LDA gives Na₃Ba₂CaSb₂Bi in Amm2 a CBM effective mass of 0.09 mₑ.
HISS predicts that a 2D slab of CaOCl in C2/m (2 layers) has a CBM effective mass of 0.77 mₑ.
HISS predicts that Pd₂Ca₂TeSeO₁₂ in C2 has a CBM effective mass of 2.67 mₑ.
LDA predicts that ScAsO₃ in R3m has a CBM effective mass of 0.96 mₑ.